DFT results

α-cristobalite SiO2(101) with a single-silanol density of 4.9 nm⁻², gain peak (mostly the symmetric C-H stretch of CH2 bonded to two C) in the infrared difference spectrum (after less before, reacting groups only, field normal to the surface, 20 cm-1 line width) of the step O-H* + Si(nPr)Cl3 → O-Si(nPr)Cl2* + HCl, 1.6 nm² cell by r²SCAN+rVV10 (remark: not checked against measurements; the product may have lower forms) => IR band strength gained per cell, quoted for a single line with the same peak height 9.2 km/mol
otherwise hydrogen-terminated Si(110) surface, gain peak (mostly the Si-H stretch of SiH bonded to Ge and two Si) in the infrared difference spectrum (after less before, reacting groups only, field normal to the surface, 20 cm-1 line width) of the step GeH3* → GeH* + H2(g) (at two bonded surface atoms (Ge-GeH3 and Ge-H)), 1.3 nm² cell by r²SCAN+rVV10 (remark: not checked against measurements; this method's intensities are noisy on Si and Ge, and weak ones by twofold or more; the product may have lower forms) => IR band strength gained per cell, quoted for a single line with the same peak height 4.5 km/mol